Computed values

| crystal | system | theory | remark | result |
|---|---|---|---|---|
| gaseous Rh(PF3)4⁻ | singlet, anion of: tetrakis(trifluorophosphine)rhodium | ωB97X-D3(BJ) | - | zero-point energy 1.126 eV |
| Mg in place of one Al atom 4.7 Å below the Al(111) surface | - | RPBE on rescaled rev-vdW-DF2 geometries | the same calculation in rev-vdW-DF2 missed its lab check on pure metals | substitution energy (Mg taken from solid Mg, Al returned to solid Al) 0.12 eV |
| AlH2(CH3) adsorbed on the Al-terminated Al3Ti(110) surface | - | rev-vdW-DF2 | this method missed its lab check | adsorption energy (negative if bound) -1.96 eV; formation energy (against Al(s), CH4(g) and H2(g)) -0.38 eV |
| gaseous HfCpBr2 | name: dibromo(cyclopentadienyl)hafnium | ωB97X-D3(BJ) | - | Hirshfeld charge on the Hf atom 0.42 e; Hirshfeld charge on the cyclopentadienyl ligand 0.02 e; Hirshfeld charge on each Br atom -0.22 e; Hirshfeld spin population on the Hf atom 0.84; Hirshfeld spin population on the cyclopentadienyl ligand 0.13; Hirshfeld spin population on each Br atom 0.01 |